formula, space group, theory, result
monoclinic Au8Cu2Mg, "C2/m, monoclinic", DFT-r2SCAN, Bader partial charge averaged over Mg sites 1.66 e; Bader partial charge averaged over Cu sites 0.40 e; Bader partial charge averaged over Au sites -0.31 e
EuY2TaO7, Cmcm, DFT-r2SCAN, Bader partial charge averaged over Eu sites 2.09 e; Bader partial charge averaged over Y sites 2.25 e; Bader partial charge averaged over Ta sites 3.04 e; Bader partial charge averaged over O sites -1.38 e
Rb3Ba2NpSe6, C2/m, r2SCAN+rVV10, Bader partial charge averaged over Rb sites 0.79 e; Bader partial charge averaged over Ba sites 1.43 e; Bader partial charge averaged over Np sites 1.92 e; Bader partial charge averaged over Se sites -1.19 e
orthorhombic In3Zn2La3, "Immm, orthorhombic", DFT-r2SCAN, Bader partial charge averaged over La sites 1.19 e; Bader partial charge averaged over Zn sites -0.58 e; Bader partial charge averaged over In sites -0.80 e
NaVOF4, P21/c, DFT-r2SCAN, Bader partial charge averaged over Na sites 0.92 e; Bader partial charge averaged over V sites 2.46 e; Bader partial charge averaged over O sites -0.70 e; Bader partial charge averaged over F sites -0.67 e
tetragonal Ru5Zr2B2P, "P4/mbm, tetragonal", DFT-r2SCAN, Bader partial charge averaged over Zr sites 1.68 e; Bader partial charge averaged over Ru sites -0.43 e; Bader partial charge averaged over B sites -0.39 e; Bader partial charge averaged over P sites -0.40 e
orthorhombic NiYB4, "Cmmm, orthorhombic", DFT-r2SCAN, Bader partial charge averaged over Y sites 1.79 e; Bader partial charge averaged over Ni sites 0.21 e; Bader partial charge averaged over B sites -0.50 e
LaAlSe3, C2/m, r2SCAN+rVV10, Bader partial charge averaged over La sites 1.89 e; Bader partial charge averaged over Al sites 2.23 e; Bader partial charge averaged over Se sites -1.37 e
orthorhombic MnLaB4, "Pbam, orthorhombic", DFT-r2SCAN, Bader partial charge averaged over La sites 1.56 e; Bader partial charge averaged over Mn sites 0.75 e; Bader partial charge averaged over B sites -0.58 e
tetragonal ScY2Ca, "P4/mmm, tetragonal", DFT-r2SCAN, Bader partial charge averaged over Ca sites 1.05 e; Bader partial charge averaged over Y sites -0.06 e; Bader partial charge averaged over Sc sites -0.92 e
tetragonal RhCrNb2, "P4/mmm, tetragonal", DFT-r2SCAN, Bader partial charge averaged over Nb sites 0.74 e; Bader partial charge averaged over Cr sites -0.26 e; Bader partial charge averaged over Rh sites -1.21 e
orthorhombic AlRuCe, "Pnma, orthorhombic", DFT-r2SCAN, Bader partial charge averaged over Ce sites 1.19 e; Bader partial charge averaged over Ru sites -2.33 e; Bader partial charge averaged over Al sites 1.14 e
NaAcTi2O6, Imm2, DFT-r2SCAN, Bader partial charge averaged over Na sites 0.90 e; Bader partial charge averaged over Ac sites 2.30 e; Bader partial charge averaged over Ti sites 2.33 e; Bader partial charge averaged over O sites -1.31 e
monoclinic Pr3GeO9P, "P21/c, monoclinic", DFT-r2SCAN, Bader partial charge averaged over Pr sites 2.30 e; Bader partial charge averaged over Ge sites 2.42 e; Bader partial charge averaged over P sites 3.88 e; Bader partial charge averaged over O sites -1.46 e
monoclinic Ga4Mg2Sc3, "C2/m, monoclinic", DFT-r2SCAN, Bader partial charge averaged over Sc sites 1.31 e; Bader partial charge averaged over Mg sites 1.45 e; Bader partial charge averaged over Ga sites -1.70 e
orthorhombic Au3Ag13, "Amm2, orthorhombic", DFT-r2SCAN, Bader partial charge averaged over Ag sites 0.07 e; Bader partial charge averaged over Au sites -0.32 e
monoclinic Ga3Au2Sr2, "C2/m, monoclinic", DFT-r2SCAN, Bader partial charge averaged over Sr sites 1.42 e; Bader partial charge averaged over Au sites -1.17 e; Bader partial charge averaged over Ga sites -0.17 e
tetragonal SnIn4Ag3Sr2, "P-4m2, tetragonal", DFT-r2SCAN, Bader partial charge averaged over Sr sites 1.41 e; Bader partial charge averaged over Ag sites -0.67 e; Bader partial charge averaged over In sites -0.12 e; Bader partial charge averaged over Sn sites -0.33 e
tetragonal IrCoBiO6, "P42nm, tetragonal", r2SCAN+U, Bader partial charge averaged over Bi sites 2.47 e; Bader partial charge averaged over Co sites 1.51 e; Bader partial charge averaged over Ir sites 2.16 e; Bader partial charge averaged over O sites -1.02 e
LiBaCeTe3, Cmcm, r2SCAN+rVV10, Bader partial charge averaged over Li sites 0.87 e; Bader partial charge averaged over Ba sites 1.44 e; Bader partial charge averaged over Ce sites 1.69 e; Bader partial charge averaged over Te sites -1.33 e
monoclinic Sr(VO)2(PO4)2·4H2O, "Cc, monoclinic", r2SCAN+U, Bader partial charge averaged over Sr sites 1.72 e; Bader partial charge averaged over V sites 2.19 e; Bader partial charge averaged over H sites 0.64 e; Bader partial charge averaged over P sites 3.88 e; Bader partial charge averaged over O sites -1.35 e
monoclinic TiU2Rb2Se6, "C2/m, monoclinic", r2SCAN+rVV10, Bader partial charge averaged over Rb sites 0.81 e; Bader partial charge averaged over U sites 1.91 e; Bader partial charge averaged over Ti sites 1.58 e; Bader partial charge averaged over Se sites -1.17 e
tetragonal Sn2Sc5Sb, "I4/mcm, tetragonal", DFT-r2SCAN, Bader partial charge averaged over Sc sites 1.26 e; Bader partial charge averaged over Sn sites -1.94 e; Bader partial charge averaged over Sb sites -2.12 e
orthorhombic Rb2MoO6Se, "Pnma, orthorhombic", DFT-r2SCAN, Bader partial charge averaged over Rb sites 0.89 e; Bader partial charge averaged over Mo sites 2.76 e; Bader partial charge averaged over Se sites 1.97 e; Bader partial charge averaged over O sites -1.09 e